Calculated properties

ordered Mg0.5Hg0.5Se (space group R3m, No. 160) by HSE06 with spin–orbit coupling => undoped electrical conductivity over relaxation time at 600 K 0.00021 ×10¹⁸ per Ω m s, undoped electrical conductivity over relaxation time at 900 K 0.010 ×10¹⁸ per Ω m s
Sb3AsTe6 (space group P21/m) by HSE06 with spin–orbit coupling => undoped electrical conductivity over relaxation time at room temperature 0.017 ×10¹⁸ per Ω m s, undoped electrical conductivity over relaxation time at 600 K 0.54 ×10¹⁸ per Ω m s, undoped electrical conductivity over relaxation time at 900 K 1.9 ×10¹⁸ per Ω m s
MgRu2O6 (space group P-31m, No. 162) by r2SCAN (remark: without LO-TO splitting) => ω_max(Γ) 644 cm^-1
KSb2 (space group C2/m, No. 12) by HSE06 with spin–orbit coupling => Seebeck coefficient along the most conductive principal axis at 600 K without doping -362 μV/K, Seebeck coefficient along the most conductive principal axis at 900 K without doping -266 μV/K, undoped Seebeck coefficient along the second-best conducting direction at 600 K -135 μV/K, undoped Seebeck coefficient along the second-best conducting direction at 900 K -50 μV/K, zero-doping Seebeck coefficient at 600 K in the third most conductive principal direction 153 μV/K, zero-doping Seebeck coefficient at 900 K in the third most conductive principal direction 103 μV/K